Calculated properties

- Cr(OH)F in P212121: r2SCAN+U electron effective mass along b 5.5 m0, me* along a 12 m0, electron effective mass along c 13 m0
- LiAgInF6 in P42nm: r2SCAN mn* parallel to the (001) plane 25 m0
- Cu2In2O5 in P2/c: r2SCAN electron effective mass at 3° from the normal to the bc plane 0.28 m0, electron effective mass along b 0.36 m0, me* (3° from [001]) 0.39 m0
- (NH4)4HgBr6 in P4/mnc: r2SCAN+rVV10 mn* parallel to the (001) plane 0.86 m0, electron effective mass along c 0.24 m0
- orthorhombic KCuZrF7 in Cmcm, orthorhombic: r2SCAN electron effective mass along c 3.5 m0
- monoclinic PuCl4 in P2/c, monoclinic: r2SCAN+rVV10 conduction-band effective mass normal to the (001) plane 10 m0, me* along a 33 m0, electron effective mass along b 36 m0
- paracostibite CoSbS: r2SCAN electron effective mass along c 0.63 m0, me* along a 0.70 m0, electron effective mass along b 0.95 m0
- rhombohedral LaAcAs2 in R-3m, rhombohedral: r2SCAN+rVV10 mn* parallel to the (001) plane 0.17 m0, electron effective mass along c 0.16 m0